{"compound": "ZnGaInO4", "space_group": "P2/m, no. 10", "system": "N substituting for O (NO), Ga and Zn ordered in rows, charge +1, spin 1, on the O site with 2 Ga and 2 Zn at a mean 1.99 Å, about Cs symmetry, nucleus: O with 2 Ga at 1.88 to 1.94 Å and 1 Zn at 2.05 Å, 2.83 Å from the atom with the most spin, mean of 2 alike", "method": "PBEsol on HSE06 geometries", "remark": "this charge is never the stable one; the sign means little, as η is near 1", "¹⁷O quadrupole coupling constant [MHz]": 3.28}
{"compound": "clean RuAl(110) slab", "system": "reacted thiophene (rearranged), coverage 1.00 per nm²", "method": "r²SCAN on r²SCAN+rVV10 geometries", "remark": "other products may be lower", "work function of the adsorbate-covered surface [eV]": 4.16}